{"compound": "α-gallium nitride", "system": "Cd(Ga)–As(N), charge 0, spin 1/2, about Cs symmetry, nucleus: Ga with 4 N at 1.93 to 1.95 Å, 4.93 Å from the atom with the most spin, mean of 2 alike", "method": "r2SCAN on HSE06 geometries", "quadrupole coupling eQVzz/h of ⁶⁹Ga [MHz]": -5.59, "net spin on the atom (in its Voronoi cell) [electrons]": 0.004}